Simulation summary

We ran r2SCAN meta-GGA on CuMg₂Ni₃O₆ [Cm, #8] (remark: the magnetic order is undecided) and found that its net magnetization is 0.08 μB/atom.
We ran r2SCAN meta-GGA on Ba2Pd3Zn14 [R3m] and found that its net magnetization is 0.00 μB/atom.
We ran r2SCAN+rVV10 on Cs₆PtSeI₂ [P4/nmm, #129] and found that its net magnetization is 0.00 μB/atom.
When α-cesium monoantimonide is calculated with r2SCAN meta-GGA, the net magnetization is 0.00 μB/atom.
When MnTcBr6 [R-3] is calculated with r2SCAN+U, the net magnetization is 0.25 μB/atom.
We ran r2SCAN+U on SrMgHf₂O₆ [Cmcm, #63] and found that its net magnetization is 0.00 μB/atom.
We ran r2SCAN+rVV10 on KGeF₃ [R-3m, #166] and found that its net magnetization is 0.00 μB/atom.
When Be18Al2SiC11 [P3m1] is calculated with r2SCAN meta-GGA, the net magnetization is 0.00 μB/atom.
When ordered Mg₀.₂₅Zn₀.₇₅Se [P-43m, #215] is calculated with r2SCAN meta-GGA, the net magnetization is 0.00 μB/atom.
We ran DFT (PBE) on YPdIn [Pnma, #62] and found that its net magnetization is 0.00 μB/atom.
We ran rev-vdW-DF2 on TlPtO₃ [C2/m, #12] and found that its net magnetization is 0.00 μB/atom.
When mercuric iodide [R-3m, #166] is calculated with r2SCAN+D4, the net magnetization is 0.00 μB/atom.
When α-yttrium pyrosilicate [P-1, #2] is calculated with r2SCAN meta-GGA, the net magnetization is 0.00 μB/atom.
When Cs₂Al₂O(AsO₄)₂ [P-1, #2] is calculated with r2SCAN meta-GGA, the net magnetization is 0.00 μB/atom.
We ran r2SCAN meta-GGA on Fe₅Sc₃O₁₂ [P1, #1] and found that its net magnetization is 0.75 μB/atom.
We ran r2SCAN+rVV10 on HgNi2Te3 [P-3m1] and found that its net magnetization is 0.00 μB/atom.
When NbMoBe₄ [P-3m1, #164] is calculated with r2SCAN meta-GGA, the net magnetization is 0.00 μB/atom.
When La3NiBi4Te2 [P4/nmm] is calculated with r2SCAN meta-GGA, the net magnetization is 0.00 μB/atom.
We ran r2SCAN+U on VSiF₆ [Fm-3m, #225] (remark: the magnetic order is undecided) and found that its net magnetization is 0.00 μB/atom.
We ran r2SCAN meta-GGA on Hf₂Co₇ [Fmmm, #69] and found that its net magnetization is 1.08 μB/atom.
When Sc₂MgAs₂ [P4/mbm, #127] is calculated with r2SCAN meta-GGA, the net magnetization is 0.00 μB/atom.
We ran DFT (PBE) on CaLa3Mn3I [R-3m] and found that its net magnetization is 1.22 μB/atom.
When RuVO₅ [Imma, #74] is calculated with r2SCAN+U, the net magnetization is 0.00 μB/atom.
We ran r2SCAN+rVV10 on Mn₇Cl₈ [R3m, #160] (remark: the magnetic order is undecided) and found that its net magnetization is 0.20 μB/atom.